Calculated properties

crystal & case & functional & remark & ⁶⁷Zn quadrupole coupling constant (C_Q) [MHz] & quadrupole asymmetry parameter η \\
\hline
reduced-density amorphous InGaZnO$_{4}$ (ρ = 5.53 g cm⁻³) & Zn atom (neighbours O at 1.92, 1.99 and 2.06 Å; H at 1.66 Å; nearest metal Zn at 3.21 Å; 1.66 Å from the defect) at an O vacancy holding one H (charge -1; as H on metal; the missing O was bonded to 1 In, 1 Ga and 2 Zn; nearest metals Zn at 1.9 Å, Ga at 1.9 Å, In at 2.3 Å, Zn at 2.4 Å and Ga at 3.5 Å) & HSE06 on r²SCAN geometries & such values missed their lab check; a learned potential made the glass; it may ionize in a larger cell; metals trap two of the electrons, and in HSE06 such forms are almost never as stable as charge +1 & -14.4 & 0.46 \\